Calculated properties

| Formula | Case | Functional | Se Hirshfeld charge [e] | Cl Hirshfeld charge [e] | Hirshfeld charge on the trimethylsiloxide ligand [e] | Hirshfeld spin density on Se | Hirshfeld spin density on Cl | Hirshfeld group spin population of OSi(CH3)3 |
|---|---|---|---|---|---|---|---|---|
| gaseous SeCl(OSiMe3)⁺ | doublet, cation of: chloro(trimethylsiloxo)selenium | ωB97X-D3(BJ) | 0.65 | 0.10 | 0.25 | 0.64 | 0.12 | 0.24 |